crystal  space group  method  result
As2NiSc  P4/nmm, tetragonal  DFT (r2SCAN)  number of 4p electrons per arsenic atom in filled states 3.7; E_F-referenced center of mass of the occupied As 4p partial DOS -3.98 eV
Cu3MgZn3  P63/m, hexagonal  DFT (r2SCAN)  number of 3d electrons per copper atom in filled states 9.8; E_F-referenced center of mass of the occupied Cu 3d partial DOS -3.35 eV; number of 3d electrons per zinc atom in filled states 10; E_F-referenced center of mass of the occupied Zn 3d partial DOS -7.78 eV
Mg3Ni4Zr  P4/mmm, tetragonal  DFT (r2SCAN)  number of 4d electrons per zirconium atom in filled states 3.3; E_F-referenced center of mass of the occupied Zr 4d partial DOS -2.82 eV; number of 3d electrons per nickel atom in filled states 9.0; E_F-referenced center of mass of the occupied Ni 3d partial DOS -1.90 eV
Hf2ScTiZr4  P4/mmm, tetragonal  DFT (r2SCAN)  number of 3d electrons per scandium atom in filled states 1.7; E_F-referenced center of mass of the occupied Sc 3d partial DOS -1.26 eV; number of 5d electrons per hafnium atom in filled states 3.1; E_F-referenced center of mass of the occupied Hf 5d partial DOS -1.39 eV; number of 4d electrons per zirconium atom in filled states 3.2; E_F-referenced center of mass of the occupied Zr 4d partial DOS -1.39 eV
Au10Cu2La  Fmmm, orthorhombic  DFT (r2SCAN)  number of 5d electrons per lanthanum atom in filled states 2.1; E_F-referenced center of mass of the occupied La 5d partial DOS -3.59 eV; number of 4f electrons per lanthanum atom in filled states 0.2; E_F-referenced center of mass of the occupied La 4f partial DOS -2.71 eV; number of 3d electrons per copper atom in filled states 9.8; E_F-referenced center of mass of the occupied Cu 3d partial DOS -2.63 eV
CuLuRbS3  Cmcm, orthorhombic  DFT (r2SCAN)  number of 4p electrons per rubidium atom in filled states 6.0; E_F-referenced center of mass of the occupied Rb 4p partial DOS -10.47 eV; number of 5d electrons per lutetium atom in filled states 2.0; number of 4f electrons per lutetium atom in filled states 14; E_F-referenced center of mass of the occupied Lu 4f partial DOS -3.88 eV; number of 3d electrons per copper atom in filled states 9.5
silver copper selenide (AgCuSe)  Pnma, orthorhombic  DFT (r2SCAN)  number of 4d electrons per silver atom in filled states 9.9; centroid of the occupied Ag 4d PDOS (E_VBM = 0) -4.62 eV; number of 3d electrons per copper atom in filled states 9.8; centroid of the occupied Cu 3d PDOS (E_VBM = 0) -2.50 eV; number of 4p electrons per selenium atom in filled states 4.9; centroid of the occupied Se 4p PDOS (E_VBM = 0) -4.05 eV
Cu2Pd3V  P4/mmm, tetragonal  DFT (r2SCAN)  number of 3d electrons per vanadium atom in filled states 3.7; E_F-referenced center of mass of the occupied V 3d partial DOS -1.75 eV; number of 4d electrons per palladium atom in filled states 9.4; E_F-referenced center of mass of the occupied Pd 4d partial DOS -3.10 eV; number of 3d electrons per copper atom in filled states 9.8; E_F-referenced center of mass of the occupied Cu 3d partial DOS -2.20 eV
C14H14BrN  P-1, triclinic  r2SCAN+rVV10  number of 4p electrons per bromine atom in filled states 5.0; centroid of the occupied Br 4p PDOS (E_VBM = 0) -2.43 eV
Ca3Au8In  R3m  DFT (r2SCAN)  number of 5d electrons per gold atom in filled states 9.7; E_F-referenced center of mass of the occupied Au 5d partial DOS -4.80 eV; number of 5s electrons per indium atom in filled states 1.6; E_F-referenced center of mass of the occupied In 5s partial DOS -5.09 eV; number of 5p electrons per indium atom in filled states 2.7; E_F-referenced center of mass of the occupied In 5p partial DOS -2.63 eV
BaIr3Zn2  P6/mmm, hexagonal  DFT (r2SCAN)  number of 5p electrons per barium atom in filled states 6.0; E_F-referenced center of mass of the occupied Ba 5p partial DOS -12.66 eV; number of 5d electrons per iridium atom in filled states 8.3; E_F-referenced center of mass of the occupied Ir 5d partial DOS -2.22 eV; number of 3d electrons per zinc atom in filled states 9.9; E_F-referenced center of mass of the occupied Zn 3d partial DOS -7.25 eV
Fe2TaTe3  P21/m, monoclinic  r2SCAN+rVV10  number of 3d electrons per iron atom in filled states 6.7; E_F-referenced center of mass of the occupied Fe 3d partial DOS -2.71 eV; number of 5d electrons per tantalum atom in filled states 4.2; E_F-referenced center of mass of the occupied Ta 5d partial DOS -2.78 eV; number of 5s electrons per tellurium atom in filled states 1.8; E_F-referenced center of mass of the occupied Te 5s partial DOS -11.72 eV
Au2Ba2Sr3  C2/m, monoclinic  DFT (r2SCAN)  number of 5p electrons per barium atom in filled states 6.0; E_F-referenced center of mass of the occupied Ba 5p partial DOS -14.54 eV; number of 5d electrons per gold atom in filled states 9.9; E_F-referenced center of mass of the occupied Au 5d partial DOS -4.68 eV
Ba3Al4  Immm  DFT (r2SCAN)  number of 5p electrons per barium atom in filled states 6.0; E_F-referenced center of mass of the occupied Ba 5p partial DOS -13.93 eV; number of 3p electrons per aluminum atom in filled states 2.7; E_F-referenced center of mass of the occupied Al 3p partial DOS -1.44 eV
Ni5Sr2Zn5  Pmmm, orthorhombic  DFT (r2SCAN)  number of 3d electrons per nickel atom in filled states 9.1; E_F-referenced center of mass of the occupied Ni 3d partial DOS -1.59 eV; number of 3d electrons per zinc atom in filled states 10; E_F-referenced center of mass of the occupied Zn 3d partial DOS -7.48 eV
corundum-type thallium sesquioxide  -  DFT (r2SCAN)  number of 6s electrons per thallium atom in filled states 0.8; E_F-referenced center of mass of the occupied Tl 6s partial DOS -4.90 eV; number of 6p electrons per thallium atom in filled states 0.7; E_F-referenced center of mass of the occupied Tl 6p partial DOS -2.60 eV; number of 2p electrons per oxygen atom in filled states 4.9; E_F-referenced center of mass of the occupied O 2p partial DOS -1.89 eV
AuRh2Si  P4/mmm, tetragonal  DFT (r2SCAN)  number of 4d electrons per rhodium atom in filled states 8.4; E_F-referenced center of mass of the occupied Rh 4d partial DOS -2.85 eV; number of 5d electrons per gold atom in filled states 9.7; E_F-referenced center of mass of the occupied Au 5d partial DOS -4.13 eV; number of 3p electrons per silicon atom in filled states 2.6; E_F-referenced center of mass of the occupied Si 3p partial DOS -5.20 eV
Bi3IrS6  P21/m, monoclinic  r2SCAN+rVV10  number of 6s electrons per bismuth atom in filled states 1.9; centroid of the occupied Bi 6s PDOS (E_VBM = 0) -10.68 eV; number of 6p electrons per bismuth atom in filled states 2.3; number of 5d electrons per iridium atom in filled states 7.6; centroid of the occupied Ir 5d PDOS (E_VBM = 0) -2.85 eV; number of 3p electrons per sulfur atom in filled states 4.6
Cs2F6FeK double perovskite  -  r2SCAN+U  number of 2p electrons per fluorine atom in filled states 5.8; centroid of the occupied F 2p PDOS (E_VBM = 0) -1.80 eV
FHIn  C2/m, monoclinic  r2SCAN+rVV10  number of 2p electrons per fluorine atom in filled states 5.6; E_F-referenced center of mass of the occupied F 2p partial DOS -6.35 eV
BaIn2Pt2  I4/mmm, tetragonal  DFT (r2SCAN)  number of 5p electrons per barium atom in filled states 6.0; E_F-referenced center of mass of the occupied Ba 5p partial DOS -13.46 eV; number of 5d electrons per platinum atom in filled states 9.2; E_F-referenced center of mass of the occupied Pt 5d partial DOS -3.07 eV; number of 5s electrons per indium atom in filled states 1.3; E_F-referenced center of mass of the occupied In 5s partial DOS -5.68 eV
Ag4InY5  P4/mmm, tetragonal  DFT (r2SCAN)  number of 4d electrons per yttrium atom in filled states 2.1; E_F-referenced center of mass of the occupied Y 4d partial DOS -1.93 eV; number of 4d electrons per silver atom in filled states 9.7; E_F-referenced center of mass of the occupied Ag 4d partial DOS -5.23 eV; number of 5s electrons per indium atom in filled states 1.2; E_F-referenced center of mass of the occupied In 5s partial DOS -5.82 eV
AgLa6Sn  I4/mmm, tetragonal  DFT (r2SCAN)  number of 5s electrons per tin atom in filled states 1.3; E_F-referenced center of mass of the occupied Sn 5s partial DOS -7.31 eV; number of 5p electrons per tin atom in filled states 2.7; E_F-referenced center of mass of the occupied Sn 5p partial DOS -2.04 eV
Sr2Rh2CuGe3  Amm2  DFT (r2SCAN)  number of 4p electrons per germanium atom in filled states 3.2; E_F-referenced center of mass of the occupied Ge 4p partial DOS -2.90 eV